Simulation summary

When the band of the bend of OH bonded to Ga and In (the lower in wavenumber of 2 such; one mode per cell) at the reacting site before the step O-H* + Si(OEt)4 → O-Si(OEt)3* + EtOH on a-InGaZnO4 with 6.9 surface OH sites per nm² (lateral cell size 1.2 nm²) is calculated with PBEsol (remark: such values missed their lab check in r2SCAN+rVV10; one small patch, and a learned potential made the glass; less sure, as it couples to atoms that were held), the ω_harm is 405 1/cm.

When the band of the C-C stretch of CH bonded to two C and Ru (mixed with the bend of CH bonded to two C and Ru; C-C stretch of CH2 bonded to two C; the higher in wavenumber of 2 such; one mode per cell) at the reacting site after the step O-H* + Ru(EtCp)2 → O-Ru(EtCp)* + EtCpH on hydroxylated alpha-Al2O3 (0001) carrying 15.3 × 10¹⁴ bridging OH/cm² (lateral cell size 1.4 nm²) is calculated with rev-vdW-DF2 (remark: such values missed their lab check in r2SCAN+rVV10; the product may have lower forms), the ω_harm is 1435 1/cm.

We ran PBEsol at r2SCAN's lattice on N on As's site next to Se on As's site in zinc-blende GaAs in F-43m (charge +1, Cs symmetry, local vibrational mode: the highest of 3) and found that its harmonic mode frequency ω (64-site supercell, Brillouin zone sampled at one point) is 454 1/cm.

When the band of the skeletal bend at C bonded to O and Ru (mixed with the skeletal bend at Ru bonded to six C and N; the higher in wavenumber of 2 such; one mode per cell) at the reacting site after the step Ru(chd)(CO)3 → Ru(chd)(CO)2* + CO (chd = 1,3-cyclohexadiene) on (0001)-oriented β-Si3N4 with 6.0 NH2 and 6.0 NH surface species per nm² (lateral cell size 1.5 nm²) is calculated with PBEsol (remark: such values missed their lab check in r2SCAN+rVV10; the product may have lower forms; less sure, as it couples to atoms that were held), the ω_harm is 600 1/cm.